With hybrid DFT (HSE06), we obtain for zinc substituting for gold in Ba2AuCu (space group Pmc2_1) (1 out of 8) a density of states within about 0.4 eV of the Fermi energy of 0.556 states/eV per atom. With DFT (r2SCAN), we obtain for Ga substituting for Au (next to 5 Au, 1 Cu and 5 In) in Au6CuIn3 (space group R-3) (1 in 24) a density of states within about 0.4 eV of the Fermi energy of 0.298 states/eV per atom. With DFT (r2SCAN), we obtain for Zn substituting for Nb (site 2 of 3) in 4H-NbSe2 (space group P-6m2) (1 in 12) a density of states within about 0.4 eV of the Fermi energy of 0.718 states/eV per atom. With DFT (r2SCAN), we obtain for Ir3CuZn4 (space group I4/mmm) a density of states within about 0.4 eV of the Fermi energy of 0.397 states/eV per atom. Calculations on In5AlAs3Sb3 (space group Amm2) with hybrid DFT (HSE06) yield a density of states within about 0.4 eV of the Fermi energy of 0.305 states/eV per atom. With hybrid DFT (HSE06), we obtain for ordered Ba0.5Sr1.5Zn (space group P4mm) a density of states within about 0.4 eV of the Fermi energy of 0.790 states/eV per atom. With SCAN+rVV10, we obtain for Cs2WOBr3Cl2 (space group Fmm2) (remark: doubtful: the average over energy may be far from the value at the Fermi level itself, and can even change the other way) a density of states within about 0.4 eV of the Fermi energy of 0.292 states/eV per atom. With DFT (r2SCAN), we obtain for Pd7Ag6 (space group R-3m) a density of states within about 0.4 eV of the Fermi energy of 0.567 states/eV per atom.